Crystal, System, Functional, Remark, net Cu loading per cycle at T = 100 °C [atoms/nm²], net Cu loading per cycle at T = 200 °C [atoms/nm²]
"thermal ALD of Cu on Cu(111) from Cu(acac)2, then Si2H6", "doses: 10 Pa for 2 s then 100 Pa for 10 s, with 5 s purges, acac: acetylacetonate", a mean-field microkinetic model on RPBE//rev-vdW-DF2 (worse than guessing on published processes), "this model missed its lab check; the precursor already loosens a ligand as it lands; the model has no sink for the precursor's carbon, so any that stays limits growth; no growth of Cu, with solid Cu15Si4 favoured; that may be false, as this functional puts deposition too far uphill", 0.00, 0.00